Calculated properties

ordered Ba0.25Ca0.75MgPH in #107
functional: PBEsol
incompressibility: 45 GPa